Computed values

rhombohedral TaCoSi (R$\bar{3}$m, No. 166) by SevenNet-l3i5 (machine-learned potential) -> K$_{0}$ 170 GPa
tetragonal Pr$_{2}$Zr$_{2}$O$_{5}$S$_{2}$ (I4/mmm, No. 139) by r2SCAN (remark: doubtful: the cell isn't fully relaxed) -> mean atomic volume 17.6 Å^3/atom
SiC (P3m1), +2% uniaxial strain along [1-100], other dimensions held by mBJ -> strong-absorption onset (α = 10 μm⁻¹) 5.545 eV, reflectivity at 589 nm 18.78 %, refractive index at 589 nm 2.530, optical constant k at λ = 589 nm 0.000, refractive index at 193 nm 3.920, optical constant k at λ = 193 nm 0.772 [measured: unstrained SiC (phase not stated): refractive index 2.64 (at 632 nm)]
cubic perovskite LaCoO$_{3}$ by HLE17 -> reflectivity at 589 nm 35.04 %, refractive index at 589 nm 1.611, optical constant k at λ = 589 nm 1.761, refractive index at 193 nm 1.671, optical constant k at λ = 193 nm 0.929
trigonal Zr$_{2}$SnS$_{2}$Se$_{4}$ (P3m1, No. 156) by mBEEF (remark: doubtful: it includes the strain energy of another functional's geometry) -> enthalpy of formation -1.15 eV per atom
ZnNi5 (R32) by PET-OMat-S (machine-learned potential) -> lowest ω$_{opt}$(Γ) (< 0 if imaginary) 123.1 cm-1
triclinic C$_{4}$H$_{20}$Cl$_{6}$Ir$_{2}$O$_{6}$ (P$\bar{1}$, No. 2), (001) in-plane biaxial strain of -1.6% by SevenNet-0+D3(BJ) (machine-learned potential) -> mean atomic volume 10.9 Å^3/atom
monoclinic Ag$_{4}$NiIn$_{3}$ (P2/m, No. 10), (100) in-plane biaxial strain of +1% by PBEsol -> electronic density of states near the Fermi level (within about 0.2 eV) 0.328 states/eV per atom, strain energy per atom 1.319 meV/atom, ⟨σ$_{∥}$⟩ (tension positive) 1.163 GPa
trigonal MgDy$_{2}$S$_{3}$ (P$\bar{3}$m1, No. 164) by r2SCAN -> enthalpy of formation -2.14 eV per atom
ilmenite-type ZnSnO$_{3}$ (R$\bar{3}$, No. 148) by LDA -> average electron effective mass 0.18 m0
tetragonal CsAgBr$_{2}$I (I4/mmm, No. 139) by r2SCAN -> mean atomic volume 34.7 Å^3/atom
antifluorite Mg$_{2}$C, uniaxial strain ε = +1% along [111] by r2SCAN -> computed VBM–CBM gap 1.09 eV
rhombohedral HfZrVTe$_{6}$ (R3, No. 146) by vdW-DF (remark: doubtful: it includes the strain energy of another functional's geometry) -> enthalpy of formation -0.64 eV per atom
Be4CdSe5 (P3m1) by DD-PBE0 -> computed VBM–CBM gap 1.89 eV
trigonal In$_{2}$Sn$_{7}$ (P$\bar{3}$1m, No. 162), (0001) in-plane biaxial strain of +1% by PBEsol -> computed VBM–CBM gap 0.00 eV
Mg2HgZnS4 (R3m) by HSE06 -> computed smallest valence-to-conduction band gap at the same k-point 2.097 eV
orthorhombic C$_{2}$N$_{2}$Se$_{3}$ (Pnma, No. 62) by HSE06+D3(BJ) -> computed VBM–CBM gap 2.89 eV
monoclinic CBr$_{3}$F$_{3}$Ge (C2/m, No. 12) by SOGGA11 (remark: doubtful: it includes the strain energy of another functional's geometry) -> enthalpy of formation -1.08 eV per atom
hexagonal SrPdCu$_{4}$ (P$\bar{6}$m2, No. 187) by BLYP -> computed VBM–CBM gap 0.00 eV
MgGaScSe2STe (P1) by HSE06 -> enthalpy of formation -1.15 eV per atom
C10H10Br4N2Pt (C2/m), +1.5% shear strain between [001] and [010] by rVV10 -> computed smallest valence-to-conduction band gap at the same k-point 0.618 eV
tetragonal ordered MgSn$_{0.5}$Si$_{0.5}$N$_{2}$ (I$\bar{4}$, No. 82), uniaxial strain ε = -1% along [001] by PBEsol -> static relative permittivity 9.5
YGa2AlN4 (I-4) by PBEsol (remark: without LO-TO splitting) -> ω$_{max}$(Γ) 641 cm-1
cubic Cu$_{3}$BiTe$_{4}$ (P$\bar{4}$3m, No. 215) by SOGGA -> electronic density of states near the Fermi level (within about 0.2 eV) 0.580 states/eV per atom
trigonal ordered Hf$_{0.6}$Ti$_{0.4}$Se$_{1.8}$Te$_{0.2}$ (P3m1, No. 156), uniaxial strain ε = -3% along [11$\bar{2}$0] by HSE06+D3(BJ) (remark: doubtful: the average over energy may be far from the value at the Fermi level itself, and can even change the other way) -> electronic density of states near the Fermi level (within about 0.4 eV) 0.143 states/eV per atom
hexagonal BaCaPH (P6$_{3}$mc, No. 186) by optB88-vdW -> elastic constant C$_{33}$ 32.53 GPa, elastic constant C$_{44}$ 24.15 GPa, Poisson's ratio (Hill) 0.296, longitudinal wave speed c$_{L}$ in a polycrystal 4.174 km s⁻¹, isotropic aggregate V$_{S}$ 2.248 km s⁻¹, Debye temperature from elastic constants 249.4 K
cubic CrGa (Fd$\bar{3}$m, No. 227) by mBEEF -> maximum atom-resolved spin moment 3.617 μB
monoclinic Y$_{2}$SnTe$_{4}$ (Cm, No. 8) by LDA (remark: doubtful: it includes the strain energy of another functional's geometry) -> enthalpy of formation -1.03 eV per atom
rhombohedral Fe$_{7}$Cr$_{6}$ (R$\bar{3}$m, No. 166), (0001) in-plane biaxial strain of +2% by PBEsol (remark: doubtful) -> perpendicular strain ε$_{⊥}$ along the (0001) normal -1.137 %
monoclinic ordered Sc$_{3}$As$_{2}$Te$_{0.5}$S$_{0.5}$ (C2/m, No. 12), uniaxial strain ∥ [001]: +2%, transverse dimensions constant by PBEsol -> computed VBM–CBM gap 0.00 eV
Cu2ZnSnS3Se (Cc), +1% biaxial strain in the (001) plane by r2SCAN -> mean atomic volume 21.0 Å^3/atom
tetragonal Zr$_{2}$GeAs$_{3}$ (P$\bar{4}$m2, No. 115) by r2SCAN+rVV10 -> computed VBM–CBM gap 0.00 eV